Simulation summary

CuAu-I ordered In₀.₅Ga₀.₅As (P4̄m2), defect pair of a vacancy on the As sublattice and Si at the Ga position, In and Ga in alternate (001) planes (the real alloy is mostly random), charge 0, Cs symmetry, local vibrational mode: the 2nd highest of 3 by r2SCAN -> harmonic wavenumber 292 cm-1, harmonic wavenumber (64-site cell, one k-point) 293 cm-1, harmonic wavenumber (³⁰Si in place of ²⁸Si at the defect's Si) 286 cm-1
hydroxylated m-HfO₂(001) surface at a bridging OH coverage of 7.6 nm⁻², band of the O-H stretch of hydrogen-bonded OH bonded to two Hf (the higher in wavenumber of 2 such; one mode per cell) at the reacting site after the step O-H* + O-HfCl3* → (O)2HfCl2* + HCl (earlier: HfCl4 binds at O-H and loses Cl as HCl; one surface proton had also moved), A_cell = 1.1 nm² by PBEsol (remark: such values missed their lab check in r2SCAN+rVV10; the product may have lower forms) -> harmonic wavenumber 3027 cm-1
Mo(110) with no preadsorbed species, band of the twist of NH2 bonded to two Mo (mixed with the rock of NH2 bonded to two Mo; wag of NH2 bonded to two Mo; the lower in wavenumber of 2 such; one mode per cell) at the reacting site after the step N2H4 → NH2* + NH2* (N2H4 dissociates at its N-N bond), A_cell = 1.1 nm² by r2SCAN+rVV10 (remark: such values missed their lab check in r2SCAN+rVV10; the product may have lower forms) -> harmonic wavenumber 631 cm-1, harmonic wavenumber with D in place of H 466 cm-1
quartz-type GeO₂, defect pair of H at an interstitial site and N at the O position, charge +1, C1 symmetry, local vibrational mode: the highest of 3, mainly a stretch of N-H by r2SCAN -> harmonic wavenumber 3250 cm-1, harmonic wavenumber (D in place of the defect's H) 2377 cm-1, harmonic wavenumber (¹⁵N in place of ¹⁴N at the defect's N) 3243 cm-1